Computed values

According to DFT-PBEsol, the (110) surface of LaTh3Zn2 [Fmm2] (9.7 Å film) has an electron work function of 3.38 eV.